First-principles data

Formula; Space group; System; Method; Remark; Result
clean p(2×2)-reconstructed Si(100) surface with asymmetric dimers; -; "band of the bend of CH bonded to two C and Hf (mixed with the skeletal bend at CH bonded to two C and Hf; the 6th highest in wavenumber of 6 such; 4 modes per cell) at the reacting site after the step HfCp(NMe2)3 → Hf(C5H5)(NMe2)2* + NMe2*, 1.2 nm² surface cell"; rev-vdW-DF2; the product may have lower forms; harmonic band position averaged over modes with intensities as weights 811 1/cm
α-cristobalite SiO2(101) with 4.9 single silanols per nm²; -; "band of the Si-O stretch of OH bonded to Si (mixed with the motion of the slab's own bonds; bend of OH bonded to Hf and Si; 6 modes per cell) at the reacting site after the step O-H* + Hf(OiPr)4 → O-Hf(OiPr)3* + iPrOH, 1.6 nm² cell"; DFT (PBEsol); "such values missed their lab check in r2SCAN+rVV10; another conformer than in r2SCAN+rVV10; the product may have lower forms"; harmonic band position averaged over modes with intensities as weights 957 1/cm
alpha-gallium mononitride; -; substitutional Be on the Ga site paired with substitutional Be on the Ga site, charge -1, Cs symmetry, local vibrational mode: the highest of 9; r2SCAN meta-GGA; may lie within the host's longitudinal optical band; "harmonic wavenumber ν̃ 783 1/cm; mode wavenumber in the harmonic approximation (one N 1.70 Å from the defect's Be labelled as ¹⁵N rather than ¹⁴N) 778 1/cm"
θ_O = 0.5 ML on Mo(110), threefold hollow sites, (2×1); -; band of the O-H stretch of OH bonded to three Mo (one mode per cell) at the reacting site after the step H2O → OH* + H* (H2O dissociates at a bond to H), 1.1 nm² surface cell; rev-vdW-DF2; "such values missed their lab check in r2SCAN+rVV10; the product may have lower forms"; band position (harmonic approximation) 3535 1/cm
cubic yttrium sesquioxide; Ia-3; missing Y atom paired with H in an interstitial position, charge -2, C1 symmetry, local vibrational mode: the 2nd highest of 3 found about its light atoms, a bend or wag of H across its bond to O; r2SCAN meta-GGA; -; "harmonic wavenumber ν̃ 820 1/cm; ¹⁸O-labelled mode wavenumber in the harmonic approximation (label replacing one ¹⁶O at 0.97 Å from the H of the defect) 818 1/cm"
hydroxylated (-111) surface of monoclinic HfO2 with 2.3 terminal OH/nm² and 2.3 bridging OH/nm²; -; band of the O-H stretch of hydrogen-bonded OH bonded to two Hf (3 modes per cell) at the reacting site before the step O-H* + TiCl4 → O-TiCl3* + HCl, 1.3 nm² surface cell; rev-vdW-DF2; such values missed their lab check in r2SCAN+rVV10; harmonic band position averaged over modes with intensities as weights 2946 1/cm
monoclinic zirconium(IV) oxide; -; substitutional N on the O site paired with substitutional N on the O site, charge +2, at a 3-fold site of O, C1 symmetry, local vibrational mode: the only one, mainly a stretch of N-N; PBEsol at r2SCAN's lattice; "its lab check passed, but had no case like this; the ground state's spin is unsure"; harmonic wavenumber ν̃ 1463 1/cm
theta-aluminum(III) oxide; -; missing Al atom paired with H in an interstitial position, charge -1, Cs symmetry, local vibrational mode: the only one, mainly a stretch of O-H; HSE06 at r2SCAN's lattice; -; harmonic wavenumber ν̃ 3693 1/cm
β-Si3N4(0001) (NH2: 6.0 nm⁻², NH: 6.0 nm⁻²); -; "band of the rock of CH2 bonded to C and N (mixed with the rock of CH3 bonded to C; the lower in wavenumber of 2 such; one mode per cell) at the reacting site before the step N-Hf(NH2)(NEtMe)2* + NH3 → N-Hf(NH2)2(NEtMe)* + HNEtMe (earlier: Hf(NEtMe)4 binds at N-H and loses NEtMe as HNEtMe, then NH3 replaces the grafted group's NEtMe with NH2, releasing HNEtMe), 1.5 nm² surface cell"; rev-vdW-DF2; such values missed their lab check in r2SCAN+rVV10; band position (harmonic approximation) 784 1/cm
a-InGaZnO4 (6.9 OH/nm²); -; band of the symmetric Si-H stretch of SiH2 bonded to two O (one mode per cell) at the reacting site after the step O-SiH2(NEt2)* + H2O → O-SiH2(OH)* + HNEt2 (earlier: SiH2(NEt2)2 binds at O-H and loses NEt2 as HNEt2), 1.2 nm² surface cell; DFT (PBEsol); "such values missed their lab check in r2SCAN+rVV10; one small patch, and a learned potential made the glass; the product may have lower forms"; band position (harmonic approximation) 2074 1/cm
bare Ir(111); -; "band of the bend of CH bonded to two C and Co (the 6th highest in wavenumber of 6 such; 4 modes per cell) at the reacting site after the step CoCp(CO)2 → Co(C5H5)(CO)* + CO*, 1.0 nm² cell"; r2SCAN+rVV10; "such values missed their lab check in r2SCAN+rVV10; the product may have lower forms"; "harmonic band position averaged over modes with intensities as weights 853 1/cm; harmonic wavenumber with deuterium substituted for hydrogen 672 1/cm"
wurtzite ZnO; P63mc; S on O's site next to a vacancy of Zn, charge -2, Cs symmetry, further mode above the host's phonon bands: the 2nd highest of 3, largest on an O with 3 Zn as neighbours; r2SCAN meta-GGA; -; harmonic wavenumber ν̃ 634 1/cm
4H-carborundum; -; substitutional P on the Si site paired with substitutional Sc on the Si site, 4H polytype, charge 0, C1 symmetry, local vibrational mode: the only one, mostly of atoms other than the defect's P, in a phonon gap; PBEsol at r2SCAN's lattice; its lab check passed, but had no case like this; harmonic wavenumber ν̃ 675 1/cm
zinc-blende GaP; F-43m; O on P's site, charge +1, C3v symmetry, further mode above the host's phonon bands: the 2nd highest of 2, largest on a P with 4 Ga as neighbours; r2SCAN meta-GGA; -; harmonic wavenumber ν̃ 406 1/cm
bare Ru(0001); -; "band of the skeletal bend at Ru bonded to C and 9 Ru (mixed with the skeletal bend at CH2 bonded to C and three Ru; antisymmetric Ru-C stretch of CH2 bonded to C and three Ru; one mode per cell) at the reacting site after the step ZnEt2 → ZnEt* + Et*, 1.0 nm² cell"; rev-vdW-DF2; "such values missed their lab check in r2SCAN+rVV10; the product may have lower forms"; band position (harmonic approximation) 312 1/cm
clean (111) surface of aluminum; -; band of the symmetric Si-C stretch of CH3 bonded to Si (one mode per cell) at the reacting site after the step SiMe3* → SiMe2* + Me* (earlier: SiMe3(NMe2) dissociates at its bond to NMe2), 1.1 nm² surface cell; r2SCAN+rVV10; "such values missed their lab check in r2SCAN+rVV10; the product may have lower forms"; "band position (harmonic approximation) 614 1/cm; harmonic wavenumber with deuterium substituted for hydrogen 569 1/cm"
zinc blende boron nitride; -; N self-interstitial, charge 0, D2 but nearly D2d symmetry, local vibrational mode: the highest of 2, mainly a stretch of N-N; HSE06 at r2SCAN's lattice; -; harmonic wavenumber ν̃ 1763 1/cm
clean (0001) surface of cobalt; -; "band of the symmetric Co-Mo stretch of Mo bonded to three Cl, five Co and O (mixed with the motion of the slab's own bonds; one mode per cell) at the reacting site after the step MoOCl4 → MoOCl3* + Cl*, 0.8 nm² surface cell"; r2SCAN+rVV10; "such values missed their lab check in r2SCAN+rVV10; the product may have lower forms; less sure, as it couples to atoms that were held"; band position (harmonic approximation) 309 1/cm
bixbyite diindium trioxide; -; substitutional N on the O site paired with substitutional Ti on the In site, charge +3, C1 symmetry, local vibrational mode: the 2nd highest of 2 found about its light atoms, mainly a stretch of Ti-N; RPBE at r2SCAN's lattice; "its lab check passed, but had no case like this; may lie within the host's longitudinal optical band"; harmonic wavenumber ν̃ 632 1/cm
2H-WSe2; P63/mmc; Mo on W's site next to interstitial H, 2H polytype, at the measured lattice, charge +1, Cs symmetry, local vibrational mode: the highest of 3 found about its light atoms; HSE06 hybrid DFT; -; harmonic wavenumber ν̃ 1368 1/cm